DFT results

At the r²SCAN+rVV10 level, the reaction O-H* + O-Hf(NEtMe)3* → (O)2Hf(NEtMe)2* + HNEtMe (later ligand exchange; following O-H* + Hf(NEtMe)4 → O-Hf(NEtMe)3* + HNEtMe; the grafted Hf is bonded to one O of the surface) on Si(100)-(2×1), with one OH and one H on each dimer, and every OH on the same side of the row (1.18 nm² cell) (remark: may be largely strain) shows a ZPE contribution to the reaction energy, taken to the separated products of 0.05 eV.
According to r²SCAN+rVV10, the etch step F2(g) → F (on 1 Al) + F (on 1 O) (F2 breaking its F-F bond) on bare α-Al2O3(0001) (1.37 nm² cell) has a zero-point term in the energy of reaction, referenced to the separated reactants of 0.03 eV.
At the r²SCAN+rVV10 level, the reaction Zr-O + H2O → Zr-OH + H-O of one molecule with one Zr-O bond in amorphous Zr2Al2O7 (at one 2.18 Å bond picked for a low transition state, with the attacked Zr bonded to 6 O, and the leaving O to 3 Zr at angles of 104° and 133° to the bond) (remark: a learned potential made the glass; other bonds change too; the attacked bond doesn't fully break) shows a ΔZPE of reaction (vs. free molecule + bare glass) of 0.13 eV.
According to r²SCAN+rVV10, the reaction GeH3* → GeH2* + H* (decomposition of an adsorbed fragment; the group's H moves to a surface Si atom that is three or more bonds from its site, and its Ge atom bonds to a surface Si atom that is two bonds from its site) at the two atoms of one dimer (Ge-GeH3 and Ge-H) on Si(001)-(2×1) with no spectator adsorbates around the reaction site (slab model with a 2.36 nm² lateral cell) (remark: a bare dimer is flat rather than buckled in some state) has a ΔE_ZPE of the reaction of 0.02 eV.
According to r²SCAN+rVV10, the reaction Ga-O + H2O → Ga-OH + H-O of one molecule with one Ga-O bond in a-Ga2O3 (for one 1.93 Å Ga–O bond chosen for its low-energy transition state, attacked Ga coordinated by 4 O, leaving O by 3 Ga, Ga–O–Ga angles 93° and 137° to that bond) (remark: a learned potential made the glass; other bonds change too; the molecule falls apart with no barrier) has a ΔZPE of reaction (vs. free molecule + bare glass) of 0.12 eV.
According to r²SCAN+rVV10, the reaction C2H2(g) → C2H2* (addition to dangling bonds; one C atom bonds to each site) at the two atoms of one dimer (bare Si and bare Si) on otherwise H-covered 3C-SiC(001)-2×1 (1.52 nm² cell) has a change in the product's energy relative to the separated reactants on including ZPE of 0.17 eV.
At the r²SCAN+rVV10 level, the ligand transfer O* + CCl4 → O-CCl3* + Cl*, which hands Cl to a top Ti atom (originally bonded to 5 O) on bare rutile TiO2(110) (1.15 nm² cell) (remark: other bonds change too; sensitive to the slab's thickness) shows a zero-point correction to ΔEr, infinitely separated reactants to product of 0.06 eV.
According to r²SCAN+rVV10, the reaction Hf-O + CH3OH → Hf-OCH3 + H-O of one molecule with one Hf-O bond in a-HfO2 (one site selected for a low-lying product, d(Hf–O) = 2.25 Å, ∠Hf–O–Hf = 106° and 140° involving this bond, attacked Hf with 6 O neighbors, leaving O with 3 Hf) (remark: a learned potential made the glass; other bonds change too; the molecule splits at another bond first; the attacked bond doesn't fully break) has a ΔZPE of reaction (vs. free molecule + bare glass) of 0.11 eV.
At the r²SCAN+rVV10 level, the etch step *AuCl + *Cl → AuCl2(g) (the Au is an adatom, and takes Cl from the terrace) on Au(111) with 5.2×10¹⁴ cm⁻² Cl adsorbed on the terrace (periodic surface cell, 1.16 nm² in area) (remark: the open-shell product is less sure) shows a ΔE_ZPE for the reaction to the separated products of -0.01 eV.
According to r²SCAN+rVV10, the reaction Si-Si + H2O → Si-OH + H-Si of one molecule with one Si-Si bond in a-Si:H with 10 at.% H (H12Si108 model) (at one 2.45 Å bond picked for a low transition state, with the attacked Si bonded to 1 H and 3 Si, and the leaving Si to 4 Si at angles of 109°, 119° and 122° to the bond) (remark: a learned potential made the glass; some cells of the glass have a lower form; includes a settling of the glass itself) has a ΔZPE of reaction (vs. free molecule + bare glass) of -0.01 eV.
According to r²SCAN+rVV10, the reaction H* + H* → H2(g) (recombinative desorption) at neighbouring atoms of two dimers in one row (Si-H and Si-H) on Si(001)-(2×1), otherwise clean, 1 subsurface As atom under the site (slab model with a 2.36 nm² lateral cell) (remark: a bare dimer is flat rather than buckled in some state) has a ZPE contribution to the reaction energy, taken to the separated products of -0.16 eV.
According to r²SCAN+rVV10, the reaction SiH2Cl* → SiH2* + Cl* (decomposition of an adsorbed fragment; the group's Cl moves to a surface Si atom that is three or more bonds from its site, and its Si atom bonds to a surface Si atom that is two bonds from its site) at the two atoms of one dimer (Si-SiH2Cl and Si-Cl) on Si(001)-(2×1), otherwise clean, 1 subsurface P atom under the site (slab model with a 2.36 nm² lateral cell) (remark: a state with two lone dangling bonds may have a lower, spin-polarized form; its electronic state is in doubt) has a ΔE_ZPE of the reaction of 0.01 eV.
According to r²SCAN+rVV10, the reaction Si-N + H2 → Si-H + H-N of one molecule with one Si-N bond in Si36N22C28H54 model of a-SiCN:H at 39 at% H (Si bonded to 2 N and 2 C is attacked and N bonded to 1 H and 2 Si leaves, its remaining bonds at 108° and 115° to the one 1.75 Å bond chosen for a low TS) (remark: the glass is a bond-switching model; the attacked bond doesn't fully break) has a ΔZPE of reaction (vs. free molecule + bare glass) of 0.32 eV.
According to r²SCAN+rVV10, the etch step *MoOF + *F → MoOF2(g) (the Mo is an adatom, and takes F from the terrace) on Mo(110) with 8.0 F per nm² on its terrace (1.12 nm² cell) (remark: other bonds change too; the open-shell product is less sure) has a ΔE_ZPE for the reaction to the separated products of -0.04 eV.
According to r²SCAN+rVV10, the reaction Sc-O + H2O → Sc-OH + H-O of one molecule with one Sc-O bond in a-Sc2O3 (for a single typical 2.14 Å bond, target Sc 6-fold coordinated by O, leaving O 4-fold by Sc at 97°, 98° and 118° to the bond) (remark: a learned potential made the glass; other bonds change too; the attacked bond doesn't fully break) has a ΔZPE of reaction (vs. free molecule + bare glass) of 0.09 eV.
At the r²SCAN+rVV10 level, the etch step *WI3 + *I → WI4(g) (the W is an adatom, and takes I from the terrace) on W(110) with 0.9×10¹⁴ cm⁻² I adsorbed on the terrace (periodic surface cell, 1.13 nm² in area) (remark: the initial surface has a lower form; the open-shell product is less sure) shows a ΔE_ZPE for the reaction to the separated products of -0.03 eV.